pristine Ru(0001), reaction HfCp2Me2 → C12H15Hf* + H* (by C-H scission; HfCp2Me2 = bis(cyclopentadienyl)dimethylhafnium) at a full inhibitor layer of butanethiol (bound by BuSH → C4H9S* + ½ H2; 5.7 per nm²), less one molecule per cell,, 1.57 nm² cell by r2SCAN+rVV10 (remark: an unconfirmed saddle; the inhibitors move aside, over an unknown barrier) -> reacting C-H distance at the transition state 1.56 angstrom, reacting H-Ru distance at the transition state 1.65 angstrom, reacting C-Ru distance at the transition state 2.07 angstrom
pristine W(110), reaction Mo(cht)(CO)3 → C10H7MoO3* + H* (by C-H scission; Mo(cht)(CO)3 = tricarbonyl(cycloheptatriene)molybdenum) at a full inhibitor layer of ethanol (bound by EtOH → C2H5O* + ½ H2; 6.7 per nm²), less one molecule per cell,, 1.48 nm² cell by r2SCAN+rVV10 (remark: an unconfirmed saddle; the inhibitors move aside, over an unknown barrier; the reference layer relaxed to a lower form) -> reacting C-H distance at the transition state 1.54 angstrom, reacting H-W distance at the transition state 1.82 angstrom, reacting C-W distance at the transition state 2.20 angstrom